First-principles data

non-crystalline SiBCN with 8 atom % H (represented by Si28B24N54C8H10), reaction Si-N + H2O → Si-OH + H-N of one molecule with one Si-N bond, at one 1.71 Å bond picked as typical, with the attacked Si bonded to 3 N and 1 C, and the leaving N to 1 H and 2 Si at angles of 114° and 128° to the bond | PBE0-D3(BJ) on r2SCAN+rVV10 geometries (remark: barely checked against measurements; the glass is a bond-switching model; this glass's gap and easiest reactions may be those of defects; probably about 0.2 eV too low, to judge by coupled cluster on molecules; the attacked bond doesn't fully break) | relative TS energy ΔE_TS (w.r.t. the gas-phase reactant and guest-free glass): 1.59 eV | ΔE‡ relative to the molecule's lowest minimum beside the bond: 2.22 eV
wurtzite GaN with 33.3% Lu on the cation sublattice, (0001) film at -3% biaxial strain, one quasi-random Ga32Lu16N48 cell | HSE06 on r2SCAN+rVV10 geometries (remark: this method missed its lab check) | calculated electronic band gap (counting any defect levels): 3.4 eV
ZnO(0001) (wurtzite, hydroxylated, 5.6 bridging OH/nm²), surface O atom (bonded to H and Zn; accepting an H bond from O; 0.2 Å above the adsorbate-free surface's top heavy atom) beside the adsorbed product of the step O-H* + ZrCl4 → O-ZrCl3* + HCl, coverage 0.92 per nm² | r2SCAN ΔSCF on r2SCAN+rVV10 geometries (remark: its lab check passed, but had no case like this; the slab has an unscreened polarization field; the product may have lower forms) | final-state relaxation term in BE(O 1s) − BE(substrate O 1s): 1.09 eV
amorphous TaN with one added B atom, relaxed from the largest voids, mean over sites | r²SCAN (remark: this method missed its lab check; a learned potential made the glass; single hops understate the barrier to diffusion) | min E_m (single hop): 1.08 eV | E_sol at the saddle point of the easiest hop, referenced to bulk B: 1.61 eV
aqueous conversion of [WO(O2)(OH)2(H2O)2] (distorted pentagonal bipyramidal, singlet, ligand bound by 2 O) to [WO(O2)(OH)2(H2O)] (octahedral, singlet, ligand bound by 2 O), balanced by liquid water; ligand, in any protonation state: peroxide | PBE0-D3(BJ)/SMD//B3LYP-D4 with no outer waters (remark: not checked against measurements) | change in standard Gibbs free energy at 25 °C: -1.8 kJ/mol
reactant complex of the gas-phase oxidative addition Ir(C2H4)Cp + SiH2Cl2 → Ir(SiH2Cl)(C2H4)CpCl, singlet | ωB97M-V//ωB97X-D3(BJ) (remark: not checked against measurements) | enthalpy relative to the separated reactants at 298 K: -59.9 kJ/mol
normal In-O bond near the interface of a-Al2O3 on a-InGaZnO4, 3.3 Å into the amorphous InGaZnO4 from interface 2, total charge 0, reaction: In-O + H2O → In-OH + H-O | RPBE (remark: one path at one site in one model; may include a change elsewhere in the stack; the products have a lower arrangement; not checked against measurements) | E_FS relative to neutral site + H2O(g): 1.16 eV
gas-phase dissociative electron attachment e⁻ + ScH(NHMe)2 → Sc(NHMe)2 + H⁻ | r2SCAN-D4//ωB97X-D3(BJ) (remark: not checked against measurements) | thermochemical onset at 0 K: 2.41 eV
amorphous multicomponent oxide with In, Ga and Zn cations in a mole ratio of 5:1:6, O atom (bonded to 3 In and 1 Zn; to 2 In and 2 Zn without the defect; 2.50 Å from the defect) at an O vacancy (charge +2; the missing O was bonded to 2 In and 2 Zn; nearest metals Zn at 1.9 Å, In at 2.2 Å, In at 2.3 Å, Zn at 2.6 Å and Ga at 3.2 Å) | r²SCAN (remark: such values missed their lab check; a learned potential made the glass; the sign means little, as η is near 1) | C_Q(¹⁷O): 2.30 MHz | η_Q: 0.90
isolated neutral F–V atom pair, lowest electronic state found, classical scattering by the repulsive part of the potential, by centre-of-mass energy | scalar-relativistic MP2 (remark: not checked against measurements) | elastic momentum-transfer cross section Q_m at 100 eV: 2.15 Å² | elastic momentum-transfer cross section Q_m at 300 eV: 1.24 Å² | elastic momentum-transfer cross section Q_m at 1000 eV: 0.616 Å²
pristine RuAl(110), surface Al atom (bonded to 6 Ru and 4 Al, and to Br of the adsorbate; 0.1 Å below the adsorbate-free surface's top heavy atom) beside reacted HBr (split into Br (on Al and Ru) and H (on Ru)), coverage 1.00 per nm² | PBEsol ΔSCF on r2SCAN+rVV10 geometries (remark: its lab check passed, but had no case like this; other products may be lower) | E_B(Al 2p3/2) − E_B(substrate Al 2p3/2): 0.83 eV
gas-phase reaction [GaBr]2 → 2 GaBr | r2SCAN-D4//PBE0-D3(BJ) | dissociation enthalpy ΔH at 298 K: 64.3 kJ/mol
gas-phase dissociative electron attachment e⁻ + Si(OH)2(OMe)2 → Si(OH)2(OMe)⁻ + OCH3 | PBE0-D3(BJ)//ωB97X-D3(BJ) (remark: not checked against measurements) | thermochemical onset at 0 K: 3.76 eV
bare Cu(111) slab, C atom (bonded to 4 C) of intact adsorbed tBuCOOH, coverage 1.14 per nm² | RPBE ΔSCF on r2SCAN+rVV10 geometries (remark: not checked against measurements; the hole is probably overscreened in this small cell; a charge-transfer final state, so the main line may lie higher) | core-level C 1s binding-energy shift (relative to C bonded to 4 C in gaseous tBuCOOH, after adding the adsorbate-free surface's work function): -0.58 eV
A-type lanthanum oxide, manganese-for-lanthanum substitution, net spin 4 μB at charge 0 and 5 μB at charge -1 | HISS | generalised configuration coordinate offset ΔQ between the 0 and -1 charge states: 8.91 amu^½ Å | largest atom displacement on changing charge state, 0/-1: 0.82 Å
W(110) (clean surface), reaction Mo(NtBu)2(NMe2)2 → Mo(NtBu)2(NMe2)* + NMe2* (Mo(NtBu)2(NMe2)2 = bis(tert-butylimido)bis(dimethylamido)molybdenum) at a full inhibitor layer of butylphosphonic acid (bound by BuPO3H2 → PC4H10O3* + ½ H2; 5.4 per nm²), less one molecule per cell,, 1.48 nm² cell, gas at 10 Pa | transition-state theory on rev-vdW-DF2//r2SCAN+rVV10 (remark: not checked against measurements; from a constrained structure, not a true saddle; its electronic state is in doubt; the final products' energy is unknown; the inhibitors move aside, over an unknown barrier; the reference layer relaxed to a lower form; with estimated vibrations) | log10(r_net / s⁻¹) per site at 150 °C, competing reactions neglected: -115.9 | log10(r_net / s⁻¹) per site at 250 °C, competing reactions neglected: -95.1 | log10(r_net / s⁻¹) per site at 350 °C, competing reactions neglected: -80.8